SiH4 adsorbed on α-cristobalite SiO2(101) with 4.9 OCH3 per nm², coverage 0.61 per nm², intact by r2SCAN+rVV10 -> d<sub>min</sub>(Si_ads···O_surf), nonbonded 3.23 Å, largest-magnitude change in Si-H bond length on adsorption (signed) 0.007 Å
Langmuir-Hinshelwood step hfac* + NH<sub>3</sub>* → Hhfac* + NH<sub>2</sub>* on Cu(111), Hhfac: hexafluoroacetylacetone (enol), hfac: hexafluoroacetylacetonate by r2SCAN+rVV10//rev-vdW-DF2 (remark: the same calculation in rev-vdW-DF2 missed its lab check; a lower minimum lies just before the saddle) -> barrier height from the separately adsorbed reactants 1.00 eV
monoclinic ZrO<sub>2</sub> with a (-102) twin boundary by DFT (PBEsol) (remark: not checked against measurements; the cut leaves faces that lie above the crystal's plain ones) -> work of separation 2.44 J m-2
the gas-phase dissociative ionization e⁻ + GeH3(SiH3) → GeH2(SiH3) + H⁺ + 2 e⁻ by B2GP-PLYP-D3(BJ)//ωB97X-D3(BJ) (remark: not checked against measurements) -> minimum energy thermochemically required for the reaction at 0 K 16.98 eV
a-In-Ga-O (cation ratio In:Ga = 2:1), In atom (bonded to 6 O; to 7 O without the defect; 2.65 Å from the defect) at interstitial H (charge -1; as a hydroxyl; nearest metals Ga at 2.4 Å, In at 2.6 Å, In at 2.6 Å, Ga at 2.8 Å and In at 2.9 Å) by LAK on r2SCAN geometries (remark: such values missed their lab check, which had only other elements; a learned potential made the glass; metals trap two of the electrons, and in HSE06 such forms are almost never as stable as charge +1) -> ¹¹⁵In quadrupolar coupling constant C_Q 218 MHz
gaseous In(NMe2)3, name: tris(dimethylamido)indium by ωB97X-D3(BJ) -> r(In-N) (center to ligand) 2.009 Å, angle between two In–N bonds 120 degrees
silyl-transfer reaction Ir(CH<sub>2</sub>CHCH<sub>2</sub>)(CO)<sub>3</sub> + SiH<sub>4</sub> → Ir(SiH<sub>3</sub>)(CO)<sub>3</sub> + CH<sub>3</sub>CHCH<sub>2</sub> in the gas phase by PW6B95-D3(BJ)//ωB97X-D3(BJ) (remark: not checked against measurements; part of the path wasn't followed, so the barrier may be higher; one step's saddle wasn't found in DFT) -> H(TS) − ΣH(isolated starting reactants) at 298 K for step 2 of 2 on the singlet path 63.0 kJ/mol
2×1-reconstructed Si(100) with both atoms of each dimer terminated by one H apiece, reaction BuPO3H2 → O2P(OH)Bu* + H* (by O-H scission, opening one of the surface's Si-Si bonds; BuPO3H2 = butylphosphonic acid), surface cell area 1.18 nm² by ωB97M-V//r2SCAN+rVV10 (remark: not checked against measurements) -> final-state energy with products adsorbed, relative to reactants at infinite separation -1.30 eV